Computed values

Task: estimate the DFT (LDA) result for a perovskite-type BaTiO3/CaTiO3 superlattice with (111) interfaces (3/1 cation-layer stacking, stress-free) (remark: not checked against measurements).
Answer: formation energy relative to 0.75 perovskite BaTiO3 + 0.25 perovskite CaTiO3 128.6 meV per formula unit